V_Rb^{0} in Rb2MgCdF6 (space group P4/mmm) (40-atom cell, from the pure elements) was studied in HSE06 (remark: doubtful: it includes the strain energy of another functional's geometry), where its formation energy equals 7.17 eV.